IrRe$_7$ (P6$_3$/mmc, no. 194) / r2SCAN / density: 21.28 g/cm³ / cohesive energy: 7.58 eV/atom / states at Fermi level: 0.63 per eV per atom